Simulation summary

With WC, we obtain for CoNiAl2 (space group P2_1) a D(E) averaged from about 0.2 eV below to about 0.2 eV above E_F of 0.782 states/eV per atom. Calculations on the (10-10) surface of In6PSb5 (space group P-3m1) (7.3 Å film) with PBE yield a D(E) averaged from about 0.2 eV below to about 0.2 eV above E_F of 0.366 states/eV per atom. With r²SCAN, we obtain for the Ta2WMo2 (010) surface (space group Fmmm) (4.6 Å thick film) a D(E) averaged from about 0.2 eV below to about 0.2 eV above E_F of 1.112 states/eV per atom. Calculations on the CoNi2Cu2 (110) surface (space group I4/mmm) (5.3 Å thick film) with PBEsol yield a D(E) averaged from about 0.2 eV below to about 0.2 eV above E_F of 1.138 states/eV per atom, a spin polarization near E_F of -70.15 % and a maximum spin magnetic moment on a single atom of 1.905 Bohr magnetons. Calculations on the (001) surface of α-MoSi2 (space group I4/mmm) (11.7 Å film) with vdW-DF-cx yield a D(E) averaged from about 0.2 eV below to about 0.2 eV above E_F of 0.325 states/eV per atom. Calculations on the RuNi2Si6 (10-10) surface (space group P-3m1) (6.7 Å thick film) with BLYP yield a D(E) averaged from about 0.2 eV below to about 0.2 eV above E_F of 0.408 states/eV per atom. Calculations on RuIr (space group R-3m) with PBEsol yield a D(E) averaged from about 0.2 eV below to about 0.2 eV above E_F of 0.936 states/eV per atom and an average Fermi velocity of 6.861 10⁵ m/s. With LDA, we obtain for the PdAu (11-20) surface (space group R-3m) (9.8 Å thick film) (remark: doubtful) a D(E) averaged from about 0.2 eV below to about 0.2 eV above E_F of 0.812 states/eV per atom. Calculations on the (110) surface of AlCu (space group P4/mmm) (15.8 Å film) with PBEsol yield a D(E) averaged from about 0.2 eV below to about 0.2 eV above E_F of 0.303 states/eV per atom. Calculations on the (100) surface of TiNbO4 (space group Cmmm) (16.6 Å film) with PBEsol yield a D(E) averaged from about 0.2 eV below to about 0.2 eV above E_F of 0.497 states/eV per atom. Calculations on the Ru2CuAl6 (100) surface (space group C2/m) (16.7 Å thick film) with r²SCAN yield a D(E) averaged from about 0.2 eV below to about 0.2 eV above E_F of 0.307 states/eV per atom. Calculations on the B1 ZrN (001) surface (20.5 Å thick film) with r²SCAN yield a D(E) averaged from about 0.2 eV below to about 0.2 eV above E_F of 0.342 states/eV per atom.